{"formula": "Ce₂O₆ScY", "sg": "P3m1", "case": "external pressure of 6 GPa", "xc": "GGA-PBE", "total magnetic moment per atom [μ_B/atom]": 0.20}
{"formula": "rock-salt chromium(III) nitride", "sg": "Fm3̄m", "xc": "GGA-PBEsol", "remark": "not the ground state", "total magnetic moment per atom [μ_B/atom]": 0.74}
{"formula": "T′-praseodymium cuprate", "sg": "I4/mmm", "case": "+2.4% (001) biaxial strain", "xc": "r²SCAN", "total magnetic moment per atom [μ_B/atom]": 0.54}
{"formula": "MnTe₂Zn", "sg": "P4̄m2", "xc": "GGA-PBEsol", "remark": "not the ground state", "total magnetic moment per atom [μ_B/atom]": 1.24}